Simulation summary

DFT-r2SCAN gives the CsC2O2(1 1 1) surface (C2/m) (outermost layer O, subsurface C, from the bulk band edges) an electron affinity χ of 1.46 eV. DFT-r2SCAN predicts that rhodium dissolved at low concentration in orthorhombic RuB2 (remark: it replaces Ru) has a solution energy at the solubility limit of 0.66 eV and a ΔV of 0.6 Å³ per solute atom. r2SCAN with HSE06 band edges gives Ni on Zn's site in Zn2VN3 (Cmc21) (remark: further charges may be stable) a zero-phonon line (ZPL) for electron capture at q = +1 of 1.39 eV, a Franck–Condon shift for electron capture at charge +1 of 0.29 eV, an average phonon energy for electron capture in charge state +1 of 77 meV, a lower-bound Huang-Rhys factor for capture of an electron by the defect with charge +1 of 3.7, a classical energy barrier to non-radiative electron capture by the defect in charge state +1 of 1.04 eV and a luminescence band maximum for radiative capture of an electron by the defect with charge +1 of 1.10 eV. DFT-r2SCAN gives a dilute B-on-Ge substitution in NbGe2 (P6_222) (remark: with a chemical potential of -0.07 eV for the replaced atom) an enthalpy of solution from the pure element of 1.52 eV. DFT-HSE06 predicts that C5H6AgNO3 (P2_1/c) has a computed electronic band gap of a single layer of 4.57 eV. r2SCAN+rVV10 predicts that the ordered Ba0.5Ca0.5As(10-11) surface (P-6m2) (outermost layer a half layer of As, subsurface Ca) has an electron work function of 3.74 eV. r2SCAN+rVV10 gives the Ba7B4S13(0 0 1) surface (C2/c) (outermost layer a half layer of S, subsurface S) an outward relaxation of surface S atoms relative to the slab center of -0.11 Å. r2SCAN+rVV10 gives GdBiO2I2 (P4mm) a vertical distance between the top and bottom atoms of a layer of 6.08 Å, a strain ε of the layer when freed from the bulk of 0.0 %, a bulk interlayer spacing of 9.21 Å and a shortest interlayer contact distance d_min of 4.23 Å. r2SCAN+rVV10 predicts that the CdZn2Te3(0 1 0) surface (Cc) (outermost layer CdZnTe, subsurface Te) has a directionally averaged tensile surface stress of 0.2 N/m. DFT-r2SCAN predicts that the CsCl-type HoCd(1 0 0) surface (outermost layer Ho, subsurface Cd and, on the other side, outermost layer Cd, subsurface Ho) has a surface energy averaged over both terminations of 1.28 J/m² and a directionally averaged mean tensile surface stress f of 1.2 N/m. r2SCAN with HSE06 band edges gives a Fe vacancy defect in FeAl3 (P4_2/mnm) a N_unpaired (q = 0) of 0.00 and a N_unpaired (q = -1) of 1. DFT-r2SCAN gives the Lu2CoAl3(10-11) surface (P6_3/mmc) (outermost layer a half layer of Co, subsurface Al) a directionally averaged tensile surface stress of 1.6 N/m.